First-principles data

We ran GGA-PBE on ordered In₀.₅Ga₀.₅As (P3m1, trigonal) and found that its volume per atom is 26.7 Å³ per atom. We ran MACE-MPA-0 (machine-learned potential) on TaZrSi₄ (P2, monoclinic) and found that its VRH shear modulus G is 112.5 GPa, its Young's modulus E in the Hill approximation is 282.4 GPa, its Voigt-Reuss-Hill Poisson ratio ν_VRH is 0.254, its aggregate compressional wave velocity V_P is 7.005 km/s, its transverse elastic wave velocity in the polycrystal is 4.020 km/s and its Debye temperature derived from elastic moduli is 535.8 K. We ran r²SCAN on ordered PtGe₀.₃₇₅Si₀.₆₂₅ (Cm, monoclinic) and found that its DOS within ~0.4 eV of E_F is 0.230 states/eV per atom. When VZr₂HfO₈ (P3m1, trigonal) is calculated with rev-vdW-DF2, the calculated band-gap energy is 0.00 eV. When VHfSi₄ (Amm2, orthorhombic) is calculated with PET-OMAD-S (machine-learned potential), the volume per atom is 14.3 Å³ per atom. We ran rev-vdW-DF2 on NiCoAsI (P3m1, trigonal) and found that its D_calc is 6.516 g cm⁻³, its average nearest-neighbor distance is 2.333 Å, its a is 3.788 Å, its lattice parameter c is 6.551 Å and its mean distance between the arsenic site and the 4 closest atoms is 2.309 Å. We ran GGA-PBEsol on Si3C2Ge (I-4m2) (-4.5% biaxial strain in the (001) plane) and found that its DOS within ~0.2 eV of E_F is 0.285 states/eV per atom and its mean in-plane stress (negative in compression) is -9.375 GPa. We ran PBE+U on K2FeSe2O6 (R-3m) and found that its E_form is -1.67 eV per atom. We ran GGA-PBE on WO3 (P4/nmm) (-2% biaxial strain in the (001) plane) and found that its strain-induced change in total energy is 14.60 meV atom⁻¹ and its mean in-plane stress (negative in compression) is -8.001 GPa. We ran rVV10 on CdGe2SnO5 (P3m1) and found that its DOS within ~0.2 eV of E_F is 0.095 states/eV per atom. We ran GGA-PBE on a sheet of WMoSe3Te (+0.75% uniaxial strain in its plane, at right angles to a shortest lattice vector) and found that its harmonic mean of the directional hole effective masses is 0.568 m_e, its strain-induced change in total energy is 0.506 meV atom⁻¹ and its uniaxial membrane stress (negative in compression) is 0.747 N/m. When WPb₃O₅BrCl (Cmcm, orthorhombic) (biaxially strained by -1% in the (010) plane) is calculated with r²SCAN, the longest center-to-vertex distance in the Br coordination polyhedron is 3.130 Å and the relative change in the (010) interplanar spacing is 1.411 %.